DFT results

Compound; Symmetry; System; Theory; Result
cubic BAs; F-43m; +1.6% uniaxial strain along [110]; PET-OMat-S (machine-learned potential); "energy relative to the unstrained cell 2.775 meV/atom; uniaxial stress, positive in tension 4.077 GPa"
Rb2AuCl; Cmcm; -1.2% uniaxial strain along [010]; DFT (PBEsol); "energy relative to the unstrained cell 0.381 meV/atom; uniaxial stress, positive in tension -0.296 GPa"
cinnabar (mercury sulfide); -; (11-20)-plane biaxial strain: +0.8%; PBEsol+D3; "energy relative to the unstrained cell 0.935 meV/atom; mean in-plane stress, positive in tension 0.905 GPa"
Sr2ZnO3; Pnma, No. 62; (100)-plane biaxial strain: +1%; r2SCAN meta-GGA; "energy relative to the unstrained cell 1.395 meV/atom; mean in-plane stress, positive in tension 1.500 GPa"